compound & case & method & spin population from Hirshfeld analysis on the carbon atom carrying no hydrogen & lowest CH group spin population (Hirshfeld) & highest Hirshfeld spin density on any one CH group & Hirshfeld spin population of the CH$_2$ fragment \\
\hline
gaseous MeCpH⁺ & doublet, cation of: 1-methylcyclopentadiene & ωB97X-D3(BJ) & 0.29 & 0.06 & 0.39 & 0.04 \\